Simulation summary

Crystal, Space group, Case, Method, Remark, WF [eV]
ordered Hf0.6Ti0.4S0.8Se1.2, -, "point defect V(Ti)[0] (next to 4 S and 2 Se) in a sheet, supercell of 30 atoms", DFT-HSE06, "doubtful: the cell, or its vacuum, may be too small for this result", 6.5
tetragonal SrNiSiN, "P4/nmm, No. 129", "(100) facet, d_slab = 5.6 Å", DFT-PBEsol, -, 3.3